Simulation summary

According to r2SCAN meta-GGA, a P-on-N substitution (PN) (next to 1 Al, 2 Ga and 1 In) in orthorhombic Al2 Ga5 In1 N8 [C222] (1 in 16) has a lattice parameter a of 9.181 angstrom, a unit-cell edge length b of 9.185 angstrom, a c-axis length of 4.576 angstrom, an avg. dopant–NN distance (4 neighbors) of 2.256 angstrom and a relative change in mean atomic volume of 4.013 %.
At the DFT (PBEsol) level, orthorhombic N2 O1 Si2 [Cmc2₁] shows a heat of formation of -1.77 eV/atom. In the lab, N2 O1 Si2 (Cmc21) shows a formation enthalpy of -1.84 eV/atom (sinoite, 298.15 K).
At the rev-vdW-DF2 level, a Br-on-S substitution (BrS) (3-fold site) in monoclinic S1 Sb2 Te2 [Cm] (1 in 6) shows a lattice parameter a of 7.421 angstrom, a unit-cell edge length b of 4.237 angstrom, a c-axis length of 19.45 angstrom, an avg. dopant–NN distance (3 neighbors) of 3.096 angstrom and a relative change in mean atomic volume of 2.712 %.
At the r2SCAN meta-GGA level, a neutral Rh-on-Pd antisite in RhPd3 [Pm-3m] (32-atom cell, Rh-rich) shows a ΔEf of 0.20 eV.